{"formula": "free-standing ZrO2 slab (parent phase: tetragonal P42/nmc, orientation: (101), cation layers: 6)", "case": "indexed on a 3.6 × 3.6 × 5.2 Å cell, with 2 H2O taken up on each face, doped with 1 Al for Zr and 1 interstitial H per 45 Å² cell, dopants in the second cation layer", "xc": "r2SCAN+rVV10", "remark": "not checked against measurements", "energy to incorporate Al from α-Al₂O₃ and H2O while expelling monoclinic ZrO2 [eV per Al]": 0.566}